IrO2 (P42/mnm), Se substituting for Ir, 25% Se / HSE06 / density of states within about 0.4 eV of the Fermi level: 0.262 states/eV per atom
Sr₃Pt₈Zn (Cm), neutral platinum vacancy (V_Pt) (site 2 of 4), 36-site supercell / PBEsol / density of states within about 0.4 eV of the Fermi level: 0.493 states/eV per atom
Sn₅Ge₇ (P4̄m2), gallium-on-germanium substitution (Ga_Ge) (site 4 of 4), site fraction 1/14 / r2SCAN+SOC / density of states within about 0.4 eV of the Fermi level: 0.135 states/eV per atom
IrCo₃Si₂ (Pmc2₁), neutral cobalt-on-iridium antisite (Co_Ir), 24-site supercell / r2SCAN+rVV10 / density of states within about 0.4 eV of the Fermi level: 0.603 states/eV per atom / spin polarisation near the Fermi level: -41.86 % / net spin moment of the cell: 11.55 μB / largest spin moment on one atom: 1.427 μB
Mo₂Ga₂C (P6₃/mmc), silicon-on-molybdenum substitution (Si_Mo), site fraction 1/16 / r2SCAN+D3(BJ)-ATM / density of states within about 0.4 eV of the Fermi level: 0.411 states/eV per atom
Cr3Si-type V₃Ni, tungsten-on-nickel substitution (W_Ni), site fraction 1/8 / LDA / density of states within about 0.4 eV of the Fermi level: 1.249 states/eV per atom
Sc2AsO (R-3m) / r2SCAN+D3(BJ) / density of states within about 0.4 eV of the Fermi level: 0.367 states/eV per atom
Co₂Pd₇Ni₅ (P3m1) / HISS / density of states within about 0.4 eV of the Fermi level: 0.380 states/eV per atom / spin polarisation near the Fermi level: -41.90 % / largest spin moment on one atom: 1.962 μB
IrCo₆Pt (Pmmm) / r2SCAN / density of states within about 0.4 eV of the Fermi level: 0.930 states/eV per atom / spin polarisation near the Fermi level: -58.85 % / largest spin moment on one atom: 1.994 μB
CaCu₂Sb₂O₄Se₂ (C2/m), bismuth-on-antimony substitution (Bi_Sb), site fraction 1/8 / rVV10 / density of states within about 0.4 eV of the Fermi level: 0.450 states/eV per atom
Y4O (Pm-3m), neutral Y vacancy (14-fold site), 35-atom cell / PBEsol / density of states within about 0.4 eV of the Fermi level: 1.117 states/eV per atom
α-YAl₃, gallium-on-aluminum substitution (Ga_Al), site fraction 1/18 / LAK / density of states within about 0.4 eV of the Fermi level: 0.295 states/eV per atom